First-principles data

According to GGA-PBEsol, In2GaPAs2 (Cm) has a bulk modulus of 62 GPa.
At the r²SCAN level, beta-Hg (I4/mmm) (remark: doubtful: it relaxed to a cell whose proportions differ from the given one's by over 8%) shows a bulk modulus of 17 GPa. As measured, Hg (α, rhombohedral, R-3m) has a bulk modulus of 38.2 GPa.
According to GGA-PBE, ordered In0.5Ga0.5P0.5As0.5 (R3m) (on the lattice of InGaPSb) has a bulk modulus of 33 GPa.
At the PET-MAD-S 1.6 (machine-learned potential) level, LuIn2Ga (P4/mmm) shows a bulk modulus of 63 GPa.